Simulation summary

Si at a Hf site in the (-111) twin boundary of the monoclinic HfO<sub>2</sub> polymorph, substituting for Hf 4.0 Å from the boundary plane, charge 0, one solute atom per 1.32 nm² | r²SCAN (remark: not checked against measurements) | segregation energy from a substitutional site in bulk HfO2 (negative if bound): -0.27 eV